Computed values

formula	space group	system	functional	remark	result
hexagonal Ru (ruthenium metal)	No. 194	interstitial hydrogen atom paired with a substitutional sulfur atom on the ruthenium site, supercell of 96 sites, d_pair = 2.42 Å, no host neighbors in common, CN(H–Ru) = 5	PBEsol on rescaled r2SCAN geometries	not checked against measurements	binding energy (positive if they attract) 0.217 eV
cubic Cu (copper)	No. 225	Mn_Cu–Mn_Cu defect pair, supercell, N_sites = 108	r²SCAN	this method missed its lab check on indium's pairs in Cu and Ag	binding energy (of the most stable configuration found, positive if they attract) 0.040 eV
cubic Mo (molybdenum)	No. 229	pair of substitutional ruthenium (replacing molybdenum) and interstitial nitrogen atoms, 108-site supercell, pair separation 2.17 Å, 4 common host neighbors, N coordinated by 5 Mo	PBEsol on rescaled r2SCAN geometries	not checked against measurements; the interaction reaches far, so further shells and periodic images may matter	binding energy (positive if they attract) -0.132 eV
orthorhombic NiSi (nickel monosilicide)	No. 62	N_Ni–O_Ni defect pair, with both N and O off-center,, MnP type, 96-site supercell, r = 4.03 Å (lattice-site distance 2.69 Å), no common host neighbours, N has 3 Si and 1 Ni nearest neighbours, O has 3 Si	r²SCAN	not checked against measurements; may include binding to the vacancies beside the guests; the interaction reaches far, so further shells and periodic images may matter	binding energy (positive if they attract) -0.136 eV